First-principles data

Compound	System	Functional	Remark	Result
Mo at the Cu(111)/β-Si3N4(0001) coincidence interface	one solute atom per 0.50 nm², matched at 9:1 surface cells, rotated by 0°, Si3N4 strained by -0.3% and -0.3%	r2SCAN	not checked against measurements; an idealized interface, with no sites tried inside the Si3N4; the fracture surfaces are metastable; the conductor would break within itself first; holds only for this coverage, as the guest rebuilds the face; includes a transfer of charge that parted faces wouldn't have	free-surface segregation energy, solute on the Si3N4 fracture surface, referenced to a substitutional site in bulk copper (negative if bound) -1.68 eV
niobium at the coincidence-lattice interface between the (111) face of Cu and the (0001) face of Ru	one solute atom per 0.72 nm², matched at 13:12 surface cells, rotated by 16.1°, Ru strained by -2.7% and -2.7%	r2SCAN	not checked against measurements; an idealized interface, with no sites tried inside the Ru; the conductor would break within itself first	E_seg^FS, solute from a bulk substitutional site in Cu to the Cu fracture surface (negative = binding) -0.33 eV